At the ωB97M-V//ωB97X-D3(BJ) level, gaseous Mo(OSi(NH2)3)(N(CH3)2)3 shows a ground-state spin multiplicity of 3. At the ωB97M-V//ωB97X-D3(BJ) level, gaseous Rh(CH3O)3F3 shows a ground-state spin multiplicity of 4. According to ωB97M-V//ωB97X-D3(BJ), gaseous AlMe2(PH3)⁻ (in loosely held pieces, anion of: dimethyl(phosphine)aluminium) has a ground-state spin multiplicity of 1. According to ωB97M-V//ωB97X-D3(BJ), gaseous Fe(CO)3(thf) (name: tricarbonyl(tetrahydrofuran)iron) has a ground-state spin multiplicity of 3. According to ωB97M-V//ωB97X-D3(BJ), gaseous Pd(OH)(dmap)⁻ (anion of: (1-dimethylamino-2-propoxo)(hydroxo)palladium) has a ground-state spin multiplicity of 2.